Relaxed structures from a DFT study of interstitial H near the interface of Al2O3 on In0.5Ga0.5As(110)

They can include metastable forms and reference structures, such as a clean host or a free molecule. Learned potentials proposed many of the starting structures, and made any amorphous part.

A periodic cell (Al60As54Ga30H5In24O90, charge -1), relaxed in r2SCAN:
263
Lattice="11.849 0 0 0 12.4576 0 0.4713 -0.3127 30.4117" pbc="T T T"
As 1.63 4.168 0.116
As 7.27 8.22 0.1
As 1.599 8.289 0.161
As 1.558 0.053 0.257
As 7.789 4.179 0.418
Ga 3.054 6.244 0.464
Ga 8.836 6.467 0.646
Ga 9.054 1.912 0.669
Ga 8.825 9.992 0.706
Ga 2.735 2.126 0.818
Ga 2.685 10.385 0.754
As 7.69 12.292 0.771
H 8.582 12.297 2.003
In 0.159 4.122 2.315
In 6.019 8.245 2.416
In 0.204 8.297 2.397
In 6.093 4.213 2.47
As 10.416 6.231 2.519
As 4.375 10.308 2.547
As 10.399 10.33 2.548
As 10.531 1.955 2.609
As 4.449 2.154 2.571
As 4.4 6.201 2.556
In 5.849 -0.025 2.687
In 0.364 12.315 2.717
As 1.67 4.171 4.531
As 7.617 8.261 4.54
As 7.617 -0.028 4.65
Ga 9.014 2.053 4.585
As 7.661 4.137 4.588
Ga 3.103 6.191 4.633
Ga 9.031 6.215 4.596
As 1.707 8.235 4.57
Ga 8.993 10.325 4.576
Ga 3.135 2.193 4.673
Ga 3.137 10.235 4.677
As 2.07 -0.03 5.095
H 2.959 0.023 6.414
In 0.125 4.114 6.649
In 11.889 -0.034 6.749
As 10.339 2.061 6.695
In 6.109 4.143 6.714
As 4.463 6.185 6.702
As 10.375 6.193 6.695
In 6.101 8.23 6.686
In 0.121 8.274 6.652
As 4.527 10.301 6.733
As 10.335 10.329 6.665
In 6.059 -0.023 6.753
As 4.502 2.092 6.761
Ga 3.078 6.192 8.745
As 1.715 8.273 8.744
Ga 3.096 10.345 8.747
As 1.715 -0.035 8.801
As 7.662 -0.028 8.828
Ga 3.084 2.049 8.806
Ga 9.025 2.046 8.802
As 1.707 4.117 8.761
As 7.679 4.128 8.817
Ga 9.058 6.191 8.803
As 7.689 8.249 8.779
Ga 9.02 10.349 8.759
As 4.46 6.178 10.8
In 6.064 8.244 10.836
In 11.992 8.278 10.846
As 4.488 10.335 10.789
As 10.374 10.35 10.83
In 6.048 -0.019 10.899
In 12 -0.036 10.889
As 4.444 2.042 10.903
As 10.381 2.036 10.892
In 6.061 4.106 10.884
In 11.999 4.096 10.877
As 10.41 6.182 10.894
Ga 8.928 10.361 12.835
Ga 3.122 6.18 12.859
As 7.627 8.236 12.945
As 1.772 8.268 12.903
Ga 3.177 10.331 12.858
As 1.775 -0.079 12.955
As 7.6 -0.003 13.009
Ga 3.131 2.012 13.017
Ga 8.994 2.042 12.96
As 1.778 4.097 12.95
As 7.618 4.122 13.009
Ga 9.015 6.18 12.953
In 11.86 -0.11 14.879
In 11.964 8.332 14.94
As 10.273 10.291 14.853
As 4.593 10.396 14.873
As 10.463 2.053 14.976
In 12.057 4.103 15.039
As 4.389 6.168 14.974
As 10.448 6.177 15
In 6.018 8.217 15.033
In 6.015 4.09 15.12
As 4.465 2.002 15.164
In 6.25 0 15.306
Ga 2.628 6.458 16.686
Ga 3.046 10.329 16.741
As 1.616 -0.087 16.936
Ga 8.928 10.268 16.92
Ga 2.811 2.031 17.026
As 7.927 3.844 16.988
Ga 9.033 6.029 17.009
As 1.407 8.498 17.149
As 7.58 8.062 17.169
Ga 9.594 1.789 17.296
As 1.511 4.262 17.327
As 7.823 -0.015 17.442
H 4.013 10.464 17.987
H 7.171 3.989 18.293
O 3.598 6.624 18.328
O 10.334 9.974 18.283
O 10.823 2.808 18.458
O 3.406 1.433 18.912
O 9.984 5.533 18.865
O 10.47 0.47 19.046
O 4.986 4.043 19.147
Al 11.349 4.425 19.101
Al 10.982 11.328 19.207
Al 2.105 0.126 19.299
Al 3.793 5.262 19.401
Al 3.863 7.826 19.584
Al 7.039 8.421 19.617
O 5.161 9.007 19.579
Al 9.74 9.084 19.719
O 8.045 9.853 19.676
O 0.788 11.162 19.74
O 8.763 7.642 19.887
Al 11.169 1.805 19.969
Al 4.023 2.664 20.008
O 6.262 11.544 20.073
O 2.778 4.065 20.241
O 1.109 1.345 20.285
Al 9.002 6.007 20.26
Al 4.85 10.592 20.334
O 3.194 11.258 20.255
O 5.933 2.275 20.432
Al 6.245 3.992 20.407
O 0.71 5.677 20.416
O 2.297 8.343 20.355
O 7.349 5.365 20.542
O 4.518 6.477 20.53
Al 1.881 10.086 20.542
O 10.943 3.586 20.747
O 11.292 8.523 20.655
Al 6.304 0.649 20.778
O 10.065 10.721 20.76
Al 8.093 11.175 20.761
Al 0.786 7.371 20.901
O 8.038 0.501 21.115
O 6.69 7.925 21.392
Al 1.661 4.59 21.506
Al 5.932 6.299 21.616
O 10.666 1.171 21.696
O 3.541 2.129 21.692
Al 1.852 1.761 21.819
O 5.446 4.481 21.927
O 9.826 5.906 21.88
Al 11.176 9.929 21.97
O 5.216 0.38 22.084
O 4.964 10.157 22.107
Al 9.006 1.383 22.237
O 1.186 9.941 22.16
Al 10.211 4.173 22.256
O 7.751 10.457 22.388
O 1.133 3.181 22.539
O 8.738 3.119 22.606
Al 6.445 9.232 22.55
O 2.623 5.419 22.725
O 0.565 7.054 22.711
O 1.408 0.473 22.978
Al 4.809 1.943 23.015
Al 10.626 7.125 23.011
Al 11.459 0.397 23.072
O 5.191 6.576 23.183
O 10.41 8.853 23.165
O 11.026 11.214 23.294
Al 4.739 11.574 23.252
Al 4.323 5.006 23.357
O 8.935 0.408 23.713
O 11.124 4.361 23.741
Al 1.96 9.642 23.728
O 2.886 8.158 23.829
O 6.445 1.934 23.883
Al 1.958 6.597 23.925
Al 7.95 11.356 23.946
Al 7.582 3.275 24.11
O 4.266 3.392 24.061
O 4.075 0.708 24.177
O 6.125 8.721 24.185
O 3.201 10.869 24.153
O 6.253 11.662 24.182
Al 0.462 2.97 24.33
O 11.171 1.535 24.381
Al 4.519 7.632 24.415
Al 2.328 0.538 24.517
O 6.91 4.735 24.641
O 10.122 6.693 24.632
Al 10.704 10.004 24.591
O 3.59 6.005 24.92
O 0.682 9.642 24.908
O 8.847 10.233 24.946
O 2.057 2.216 24.972
Al 9.486 1.25 25.24
Al 5.996 0.627 25.288
O 8.809 2.897 25.345
Al 11.23 5.313 25.284
O 0.9 6.38 25.396
Al 3.688 2.767 25.601
O 12.09 3.821 25.886
Al 6.546 8.499 25.904
O 7.723 0.44 25.961
Al 3.317 11.028 26.006
O 2.017 -0.234 26.061
O 7.515 6.998 26.06
O 4.814 8.159 26.134
Al 9.266 7.015 26.163
O 5.044 1.805 26.335
Al 6.843 5.298 26.274
O 4.941 11.46 26.294
O 10.76 10.307 26.351
Al 3.769 5.591 26.656
O 2.983 3.968 26.757
O 10.184 5.626 26.769
O 2.514 9.692 26.827
Al 0.64 9.939 26.769
Al 8.98 10.087 26.782
O 10.072 1.406 26.886
O 7.131 9.81 26.923
O 5.367 5.417 27.07
Al 1.171 6.812 27.148
Al 8.98 3.043 27.153
Al 1.316 3.651 27.303
O 9.441 8.358 27.28
O 2.891 6.949 27.434
O 7.733 4.309 27.467
Al 3.728 8.553 27.53
O 12.131 8.266 27.575
Al 7.932 0.335 27.736
Al 5.759 10.733 27.692
O 0.936 1.949 27.838
Al 1.751 0.281 27.912
O 0.726 5.271 27.955
O 0.474 11.412 27.973
O 9.076 11.452 27.971
Al 4.978 1.218 28.083
O 3.419 0.543 28.167
O 6.287 -0.124 28.293
Al 11.076 1.832 28.253
O 8.02 1.994 28.263
O 10.398 3.489 28.318
Al 10.842 5.194 28.365
O 4.732 9.586 28.475
Al 10.652 8.241 28.625
Al 10.709 11.456 28.819
Al 6.941 3.337 28.851
O 5.418 2.586 29.025
O 10.491 6.597 29.35
O 10.683 0.685 29.501
O 10.543 9.786 29.492
H 4.601 5.937 29.73

A periodic cell (Al60As54Ga30H5In24O90, charge -1), relaxed in r2SCAN:
263
Lattice="11.849 0 0 0 12.4576 0 0.4713 -0.3127 30.4117" pbc="T T T"
As 1.663 4.146 0.114
As 1.633 8.254 0.157
As 7.364 8.273 0.165
As 1.652 0.009 0.253
As 7.82 4.165 0.432
Ga 3.1 6.214 0.469
Ga 9.068 1.921 0.661
Ga 8.901 6.471 0.665
Ga 8.936 10.038 0.732
Ga 2.79 2.122 0.823
Ga 2.759 10.32 0.755
As 7.729 12.296 0.791
H 8.536 12.308 2.073
In 0.24 4.141 2.338
In 0.29 8.244 2.421
In 0.19 12.374 2.445
In 6.115 4.191 2.496
As 10.462 6.216 2.539
In 6.054 8.226 2.451
As 10.499 2.045 2.623
As 4.465 2.137 2.592
As 4.424 6.184 2.571
As 4.405 10.276 2.566
As 10.457 10.262 2.63
In 5.848 12.414 2.695
As 7.654 8.238 4.55
As 1.731 -0.048 4.57
Ga 9.001 2.04 4.648
As 1.696 4.128 4.564
As 7.681 4.138 4.598
Ga 9.069 6.2 4.622
As 1.741 8.235 4.608
As 7.614 -0.043 4.66
Ga 3.074 2.064 4.675
Ga 3.121 6.168 4.662
Ga 3.08 10.322 4.67
Ga 8.995 10.321 4.652
In 11.882 -0.045 6.603
As 10.327 2.045 6.737
As 4.487 2.071 6.713
In 0.115 4.097 6.669
In 6.087 4.127 6.695
As 4.448 6.172 6.732
As 10.371 6.181 6.723
In 6.085 8.219 6.66
In 0.113 8.264 6.672
As 4.512 10.291 6.677
As 10.326 10.319 6.726
In 6.044 -0.038 6.771
H 2.973 -0.002 6.977
As 2.034 -0.039 8.284
Ga 3.128 10.244 8.746
As 7.636 -0.04 8.841
Ga 3.114 2.131 8.812
As 1.661 4.125 8.798
As 7.632 4.109 8.816
Ga 3.037 6.185 8.779
Ga 9.005 6.179 8.821
As 1.667 8.249 8.783
As 7.636 8.244 8.779
Ga 8.99 10.327 8.831
Ga 8.999 2.041 8.863
In 0.285 -0.056 10.561
As 4.422 6.172 10.819
As 4.451 10.318 10.818
In 6.005 -0.029 10.904
As 4.409 2.041 10.927
As 10.358 1.954 10.918
In 6.022 4.103 10.902
In 11.907 4.056 10.905
As 10.354 6.174 10.907
In 6.029 8.232 10.861
In 11.903 8.301 10.874
As 10.339 10.402 10.874
Ga 8.867 10.349 12.839
As 1.711 -0.079 12.876
Ga 8.942 2.043 12.945
As 1.733 4.088 12.948
Ga 3.059 6.18 12.867
As 1.723 8.274 12.904
Ga 3.118 10.352 12.89
As 7.547 -0.008 13.02
Ga 3.068 1.984 13.035
As 7.555 4.119 13.032
Ga 8.946 6.17 12.963
As 7.566 8.221 12.98
In 11.837 -0.108 14.813
As 10.234 10.302 14.848
As 10.428 2.048 14.948
In 11.905 8.329 14.932
As 4.525 10.39 14.915
In 12.016 4.1 15.037
As 4.311 6.168 14.992
As 10.401 6.169 14.99
In 5.937 4.097 15.129
In 5.95 8.209 15.058
As 4.416 1.99 15.171
In 6.204 -0.011 15.318
Ga 2.56 6.461 16.705
Ga 2.946 10.302 16.761
Ga 8.918 10.281 16.923
As 1.533 -0.098 16.954
Ga 2.762 2.006 17.021
As 7.876 3.861 16.975
Ga 8.993 6.042 16.997
Ga 9.521 1.823 17.235
As 7.552 8.076 17.173
As 1.306 8.47 17.165
As 1.467 4.248 17.338
As 7.8 -0.003 17.449
H 3.89 10.377 18.033
H 7.177 3.963 18.319
O 3.566 6.642 18.331
O 10.328 9.974 18.289
O 10.75 2.778 18.442
O 3.397 1.438 18.907
O 9.957 5.525 18.851
Al 11.299 4.388 19.044
O 10.438 0.446 19.093
O 4.973 4.061 19.136
Al 10.995 11.325 19.2
Al 2.101 0.135 19.297
Al 3.777 5.279 19.398
Al 3.864 7.845 19.577
Al 7.042 8.433 19.616
O 5.166 9.023 19.589
Al 9.741 9.092 19.729
O 8.047 9.863 19.688
O 0.794 11.163 19.756
O 8.766 7.651 19.887
Al 11.148 1.794 19.957
Al 4.019 2.674 19.993
O 6.267 11.555 20.075
O 2.778 4.071 20.243
O 1.098 1.355 20.278
Al 9.002 6.015 20.255
Al 4.856 10.607 20.342
O 3.205 11.288 20.282
O 5.932 2.291 20.415
Al 6.239 4.009 20.387
O 0.737 5.716 20.443
O 2.31 8.37 20.365
O 7.346 5.38 20.543
O 4.522 6.491 20.52
Al 1.898 10.108 20.559
O 10.948 3.596 20.721
O 11.289 8.53 20.68
Al 6.316 0.667 20.76
O 10.067 10.721 20.773
Al 8.111 11.191 20.763
Al 0.801 7.398 20.913
O 8.045 0.517 21.12
O 6.696 7.937 21.395
Al 1.663 4.611 21.501
Al 5.937 6.311 21.607
O 10.672 1.198 21.711
O 3.547 2.134 21.684
Al 1.854 1.778 21.802
O 5.444 4.489 21.92
O 9.835 5.919 21.875
Al 11.179 9.941 21.977
O 5.25 0.406 22.088
O 4.978 10.176 22.117
Al 9.011 1.4 22.24
Al 10.229 4.186 22.237
O 1.189 9.955 22.171
O 7.759 10.474 22.396
O 1.139 3.194 22.535
Al 6.457 9.244 22.55
O 8.752 3.137 22.609
O 2.625 5.43 22.734
O 0.575 7.088 22.732
O 1.419 0.491 22.972
Al 4.824 1.967 23
Al 10.632 7.145 23.004
Al 11.472 0.414 23.071
O 5.198 6.587 23.178
O 10.415 8.873 23.186
Al 4.761 11.6 23.247
Al 4.324 5.02 23.344
O 11.034 11.234 23.304
O 8.939 0.428 23.722
O 11.134 4.375 23.732
Al 1.967 9.657 23.729
O 2.898 8.177 23.84
O 6.459 1.964 23.891
Al 1.965 6.616 23.926
Al 7.959 11.373 23.947
Al 7.606 3.299 24.109
O 4.28 3.41 24.057
O 3.207 10.893 24.147
O 4.096 0.73 24.172
O 6.139 8.73 24.187
O 6.262 11.681 24.2
Al 0.474 2.985 24.317
O 11.188 1.546 24.388
Al 4.532 7.643 24.414
Al 2.35 0.554 24.501
O 10.13 6.706 24.629
Al 10.714 10.027 24.601
O 6.938 4.755 24.652
O 3.603 6.023 24.922
O 0.695 9.671 24.92
O 2.068 2.23 24.971
O 8.857 10.259 24.961
Al 9.508 1.269 25.239
Al 6.018 0.668 25.275
Al 11.238 5.329 25.273
O 8.828 2.914 25.352
O 0.91 6.393 25.401
Al 3.699 2.783 25.591
O 12.099 3.836 25.876
Al 6.558 8.513 25.906
O 7.729 0.468 25.97
Al 3.328 11.027 25.989
O 2.052 -0.207 26.057
O 7.528 7.015 26.074
O 4.825 8.178 26.138
Al 9.28 7.031 26.162
O 5.043 1.813 26.341
Al 6.858 5.313 26.284
O 4.938 11.461 26.316
O 10.77 10.32 26.37
Al 3.785 5.606 26.653
O 2.998 3.983 26.752
O 10.199 5.643 26.769
O 2.524 9.706 26.834
Al 0.653 9.949 26.773
Al 8.985 10.099 26.791
O 10.089 1.412 26.89
O 7.139 9.82 26.935
O 5.381 5.433 27.077
Al 1.186 6.821 27.148
Al 8.992 3.053 27.156
Al 1.329 3.667 27.282
O 9.454 8.371 27.289
O 2.905 6.961 27.439
O 7.743 4.316 27.48
Al 3.74 8.565 27.533
O 12.149 8.278 27.581
Al 7.933 0.345 27.737
Al 5.762 10.739 27.704
O 0.949 1.967 27.828
Al 1.767 0.31 27.858
O 0.744 5.278 27.956
O 0.496 11.448 27.962
O 9.081 11.466 27.984
Al 4.983 1.226 28.087
O 3.415 0.572 28.217
O 6.292 -0.116 28.305
Al 11.092 1.85 28.251
O 8.041 1.999 28.274
O 10.412 3.503 28.317
Al 10.86 5.207 28.36
O 4.739 9.589 28.498
Al 10.669 8.254 28.628
Al 10.727 11.479 28.797
Al 6.961 3.337 28.86
O 5.437 2.59 29.032
O 10.519 6.607 29.354
O 10.706 0.703 29.508
O 10.589 9.811 29.494
H 4.649 5.913 29.739

A periodic cell (Al60As54Ga30H5In24O90, net moment 1 μB), relaxed in r2SCAN:
263
Lattice="11.849 0 0 0 12.4576 0 0.4713 -0.3127 30.4117" pbc="T T T"
As 1.653 4.135 0.118
As 7.336 8.248 0.14
As 1.627 8.244 0.165
As 1.631 12.444 0.333
As 7.818 4.161 0.418
Ga 3.091 6.203 0.468
Ga 8.883 6.462 0.648
Ga 9.074 1.905 0.653
Ga 8.901 10.023 0.713
Ga 2.768 2.111 0.84
Ga 2.739 10.302 0.8
As 7.722 12.287 0.792
H 8.558 12.299 2.058
In 0.212 4.134 2.325
In 0.26 8.232 2.409
In 6.069 8.205 2.443
In 6.133 4.196 2.48
As 10.434 6.207 2.537
As 10.504 2.018 2.634
As 4.485 2.142 2.576
As 4.43 6.175 2.563
As 10.429 10.249 2.618
As 4.43 10.26 2.567
In 0.198 12.339 2.552
In 5.856 12.411 2.697
As 1.686 4.157 4.548
Ga 9 2.035 4.633
As 7.67 4.123 4.609
Ga 3.135 6.167 4.646
Ga 9.052 6.192 4.623
As 1.729 8.204 4.593
As 7.636 8.234 4.57
Ga 8.988 10.308 4.633
Ga 3.139 2.176 4.658
Ga 3.141 10.211 4.662
As 7.615 12.408 4.664
As 1.962 -0.044 4.919
H 2.823 -0.019 6.238
In 11.886 -0.046 6.749
As 10.344 2.049 6.714
As 4.483 2.07 6.749
In 0.132 4.101 6.666
In 6.103 4.12 6.728
As 4.468 6.165 6.719
As 10.383 6.175 6.713
In 6.094 8.218 6.701
In 0.128 8.251 6.671
As 4.506 10.29 6.72
As 10.347 10.309 6.693
In 6.048 -0.041 6.766
Ga 3.085 10.328 8.749
As 1.705 -0.05 8.79
As 7.653 -0.043 8.833
Ga 3.074 2.036 8.808
Ga 9.017 2.031 8.819
As 1.705 4.103 8.772
As 7.671 4.109 8.825
Ga 3.078 6.176 8.762
Ga 9.048 6.175 8.815
As 7.68 8.238 8.787
As 1.714 8.255 8.757
Ga 9.012 10.334 8.779
As 4.457 6.165 10.809
In 6.055 8.233 10.848
As 4.482 10.325 10.782
As 10.369 10.337 10.837
In 6.041 -0.032 10.909
In 11.988 -0.048 10.89
As 4.436 2.027 10.896
As 10.374 2.025 10.898
In 6.053 4.092 10.897
In 11.99 4.085 10.889
As 10.4 6.169 10.897
In 11.984 8.264 10.858
Ga 8.919 10.353 12.844
As 1.77 -0.088 12.945
Ga 3.115 6.171 12.867
As 7.62 8.229 12.95
As 1.765 8.259 12.906
Ga 3.168 10.322 12.855
As 7.594 -0.012 13.012
Ga 3.121 2.005 13.015
Ga 8.986 2.033 12.971
As 1.771 4.089 12.954
As 7.611 4.112 13.015
Ga 9.004 6.171 12.959
In 11.854 -0.113 14.874
In 11.951 8.328 14.941
As 10.267 10.29 14.854
As 4.582 10.391 14.869
As 10.456 2.048 14.979
In 12.047 4.099 15.043
As 4.383 6.165 14.978
As 10.439 6.172 14.998
In 6.008 8.215 15.038
In 6.008 4.087 15.131
As 4.458 1.999 15.156
In 6.237 -0.006 15.307
Ga 2.619 6.462 16.686
Ga 3.034 10.326 16.736
As 1.613 -0.085 16.927
Ga 8.919 10.269 16.919
Ga 2.804 2.035 17.018
As 7.923 3.839 16.99
Ga 9.022 6.028 17.009
As 1.393 8.498 17.148
As 7.574 8.065 17.167
Ga 9.593 1.776 17.304
As 1.505 4.266 17.324
As 7.812 -0.016 17.44
H 4.003 10.459 17.983
H 7.168 3.987 18.297
O 3.589 6.633 18.328
O 10.327 9.981 18.281
O 10.817 2.814 18.453
O 3.402 1.441 18.902
O 9.976 5.539 18.858
O 10.465 0.479 19.034
O 4.977 4.054 19.139
Al 11.342 4.431 19.092
Al 10.977 11.337 19.2
Al 2.102 0.134 19.289
Al 3.784 5.272 19.399
Al 3.858 7.835 19.582
Al 7.035 8.43 19.612
O 5.158 9.014 19.575
Al 9.735 9.092 19.717
O 8.042 9.861 19.679
O 0.784 11.173 19.732
O 8.759 7.65 19.877
Al 11.166 1.814 19.962
Al 4.021 2.672 19.996
O 6.261 11.552 20.066
O 2.772 4.071 20.238
O 1.105 1.354 20.275
Al 8.997 6.016 20.253
Al 4.848 10.601 20.323
O 3.193 11.27 20.251
O 5.933 2.286 20.414
Al 6.241 4.003 20.393
O 0.707 5.691 20.414
O 2.292 8.355 20.353
O 7.344 5.376 20.538
O 4.512 6.485 20.529
Al 1.878 10.098 20.537
O 10.941 3.597 20.741
O 11.281 8.532 20.661
Al 6.31 0.661 20.759
O 10.062 10.735 20.759
Al 8.093 11.185 20.761
Al 0.782 7.384 20.898
O 8.041 0.511 21.108
O 6.689 7.933 21.388
Al 1.655 4.602 21.499
Al 5.932 6.307 21.609
O 10.665 1.18 21.69
O 3.546 2.133 21.682
Al 1.855 1.774 21.803
O 5.442 4.484 21.921
O 9.821 5.92 21.875
Al 11.169 9.942 21.97
O 5.241 0.399 22.082
O 4.968 10.171 22.099
Al 9.006 1.392 22.233
Al 10.206 4.186 22.247
O 1.178 9.956 22.154
O 7.75 10.469 22.392
O 1.134 3.188 22.532
Al 6.446 9.24 22.544
O 8.737 3.127 22.607
O 2.617 5.428 22.722
O 0.562 7.07 22.711
O 1.413 0.485 22.965
Al 4.819 1.959 23.003
Al 10.62 7.141 23.003
Al 11.465 0.409 23.062
O 5.191 6.581 23.178
O 10.41 8.87 23.175
Al 4.751 11.59 23.236
Al 4.317 5.015 23.343
O 11.025 11.231 23.297
O 8.927 0.423 23.715
O 11.123 4.373 23.73
Al 1.956 9.652 23.715
O 2.884 8.17 23.826
O 6.443 1.951 23.899
Al 1.955 6.609 23.918
Al 7.946 11.368 23.948
Al 7.589 3.287 24.112
O 4.268 3.405 24.055
O 3.202 10.878 24.137
O 4.085 0.719 24.164
O 6.126 8.728 24.18
O 6.247 11.668 24.195
Al 0.46 2.983 24.313
O 11.175 1.544 24.375
Al 4.519 7.641 24.407
Al 2.342 0.555 24.492
O 6.924 4.747 24.649
O 10.118 6.705 24.626
Al 10.706 10.026 24.597
O 3.588 6.018 24.915
O 0.687 9.668 24.911
O 2.056 2.227 24.969
O 8.852 10.255 24.956
Al 9.496 1.262 25.234
Al 5.992 0.646 25.284
O 8.815 2.905 25.349
Al 11.225 5.327 25.27
O 0.897 6.391 25.393
Al 3.686 2.784 25.591
O 12.085 3.833 25.871
Al 6.546 8.509 25.899
O 2.051 -0.212 26.044
O 7.711 0.453 25.969
Al 3.322 11.013 25.972
O 7.516 7.01 26.07
O 4.812 8.175 26.129
Al 9.266 7.029 26.159
O 5.008 1.795 26.348
Al 6.846 5.307 26.28
O 4.926 11.467 26.316
O 10.766 10.323 26.369
Al 3.773 5.604 26.647
O 2.984 3.982 26.749
O 10.186 5.641 26.766
O 2.515 9.701 26.825
Al 0.647 9.943 26.769
Al 8.977 10.098 26.787
O 10.08 1.405 26.884
O 7.128 9.818 26.927
O 5.368 5.428 27.072
Al 1.174 6.817 27.141
Al 8.978 3.044 27.153
Al 1.315 3.666 27.274
O 9.445 8.369 27.284
O 2.892 6.957 27.436
O 7.728 4.306 27.477
Al 3.73 8.559 27.526
O 12.141 8.275 27.579
Al 7.915 0.336 27.736
Al 5.751 10.731 27.701
Al 1.754 0.314 27.816
O 0.938 1.965 27.818
O 0.732 5.274 27.953
O 0.498 11.45 27.968
O 9.072 11.462 27.983
Al 4.955 1.21 28.096
Al 11.08 1.846 28.245
O 6.275 -0.125 28.309
O 3.384 0.553 28.261
O 8.029 1.99 28.273
O 10.4 3.498 28.314
Al 10.847 5.203 28.355
O 4.729 9.58 28.49
Al 10.659 8.25 28.622
Al 10.721 11.474 28.795
Al 6.943 3.326 28.853
O 5.42 2.575 29.035
O 10.509 6.603 29.351
O 10.7 0.7 29.506
O 10.576 9.805 29.491
H 4.637 5.899 29.736
